Computed values

[r2SCAN+D3(BJ)] C4HN5 in P2_1/c: effective mass of electrons = 2.52 m_0
[DFT-PBEsol] GeSe2 in I-42d, external pressure of 2 GPa (remark: doubtful: it relaxed to a cell whose proportions differ from the given one's by over 8%): effective mass of electrons = 0.38 m_0
[DFT-PBEsol] O2Si in Cc, +1.5% biaxial strain in (001), no Poisson relaxation: effective mass of electrons = 0.56 m_0; vs lab value: O2Si (amorphous): electron mass 0.5 m_e (film, tunnelling effective mass, thermally grown thin oxide, Fowler-Nordheim tunnelling)
[SG4] S6Sn2Zr in P-3m1: effective mass of electrons = 0.62 m_0